An O atom (bonded to 1 In and 2 Ga; 1.82 Å from the defect) at interstitial H (charge -1; as a hydroxyl; nearest metals Zn at 2.3 Å, Ga at 2.5 Å, Zn at 2.6 Å, In at 2.8 Å and Zn at 2.9 Å) in amorphous In-Ga-Zn-O (In:Ga:Zn = 4:2:3) was studied in r2SCAN meta-GGA (remark: not checked against measurements; a learned potential made the glass; it may ionize in a larger cell; metals trap two of the electrons, and in HSE06 such forms are almost never as stable as charge +1; includes a lasting rearrangement of the glass; without the cell's charged background, about 0.2 eV higher per unit of positive charge; with the core hole its sign may differ), where its O 1s binding energy shift without final-state effects, relative to the O average in the defect-free film equals 0.55 eV and its initial-state O 1s core-level binding energy shift relative to the same atom in the defect-free structure equals 0.33 eV. Within HSE06 hybrid DFT, the O-site N dopant in amorphous InGaZnO (In/Ga/Zn = 5/1/3) (oxygen site, original nearest neighbors: Ga 1.88 Å, In 2.16 Å, In 2.18 Å, In 2.23 Å) (remark: a learned potential made the glass; not checked against measurements, and a related check on crystals missed; one site in one model) is found to have an energy of reaction of ½N₂ with the oxygen vacancy of charge 0 to give a filled site of charge -1 (Fermi level at the bottom of the conduction band, negative if energetically favourable) of 1.29 eV and an energy of reaction of ½N₂ with the oxygen vacancy of charge +2 to give a filled site of charge -1 (Fermi level at the bottom of the conduction band, negative if energetically favourable) of 2.13 eV. Within r2SCAN meta-GGA, an interstitial chromium atom in zinc-blende silicon carbide (in the lowest-energy configuration along its migration path) (remark: not checked against measurements) is found to have a relaxation volume (charge state +1, electron reservoir at the VBM) of 12.8 Å³ and a V_rel (q = +1, EF = CBM) of 12.4 Å³. Within LAK on r²SCAN geometries, an In atom (neighbours O at 2.10, 2.11, 2.17, 2.22, 2.24 and 2.39 Å; nearest metal Ga at 2.88 Å; 4.55 Å from the defect) at an O vacancy (charge +1; the missing O was bonded to 1 In and 2 Ga; nearest metals Ga at 2.1 Å, In at 2.1 Å, Ga at 2.6 Å, Ga at 2.9 Å and Ga at 3.4 Å) in amorphous oxide of In and Ga in the atomic ratio 1:5 (remark: a learned potential made the glass; it may ionize in a larger cell; this form is never the stable one in HSE06) is found to have an integrated s spin density within the atom's PAW sphere of 0.006 electrons, a spin-up minus spin-down p occupancy of the atom's PAW sphere of 0.000 electrons and a l = 2 spin population in the atom's PAW augmentation sphere of 0.000 electrons. An O atom (neighbours Zn at 1.96 Å (which has 4 O), Zn at 1.98 Å (4 O), Zn at 2.01 Å (4 O), In at 2.20 Å (6 O); 2.57 Å from the defect) at an O vacancy (charge 0; the missing O was bonded to 1 Ga and 3 Zn; nearest metals Ga at 1.4 Å, Zn at 1.7 Å, Zn at 2.0 Å, Zn at 2.2 Å and In at 2.9 Å) in amorphous In-Ga-Zn oxide (In:Ga:Zn = 1:1:2) was studied in r2SCAN meta-GGA (remark: such values missed their lab check; a learned potential made the glass), where its ¹⁷O QCC (C_Q) equals -1.44 MHz and its EFG asymmetry parameter η equals 0.79. Within a collision-limit estimate on PBE0-D3(BJ), the gas-phase reaction BiMe2(NHtBu) → BiMe2 + NHtBu (remark: not checked against measurements) is found to have a common logarithm of an upper bound on the high-pressure-limit rate constant in s⁻¹ at 200 °C of -2.8, a common logarithm of an upper bound on the high-pressure-limit rate constant in s⁻¹ at 300 °C of 1.1 and a common logarithm of an upper bound on the high-pressure-limit rate constant in s⁻¹ at 400 °C of 3.9. the S + Mn system (two neutral atoms in free space) (lowest state found, classical two-body scattering using the repulsive portion of V(R), COM collision energy) was studied in scalar-relativistic MP2 (remark: not checked against measurements), where its transport cross section at 100 eV equals 2.97 Å², its transport cross section at 300 eV equals 1.80 Å², its transport cross section at 1000 eV equals 0.898 Å² and its transport cross section at 3000 eV equals 0.413 Å². Mg on the Zn site at the 180° domain boundary on the (21-30) plane in wurtzite ZnO (kinked IDB*, kink spacing 2½ cells, migrating by kink motion, charge state 0, one defect per 89 Å² of wall) was studied in LDA on r²SCAN+rVV10 geometries (remark: not checked against measurements), where its binding energy of the defect to the domain wall, positive for attraction equals 0.013 eV and its abs(ΔE) between the two domains equals 0.001 eV.